Computed values

formula & space group & system & theory & result \\
\hline
Mo$_4$S$_7$Se & Pm & neutral Mo vacancy (site 2 of 4), 24-atom cell, from the pure elements & PET-OMat-S+D3(BJ) (machine-learned potential) & E$_f$ 5.9 eV \\
NiAs-type nickel(II) telluride & P6$_3$/mmc & (10-10) surface, 6.9 Å film & GGA-PBEsol & surface energy σ 0.5 J/m² \\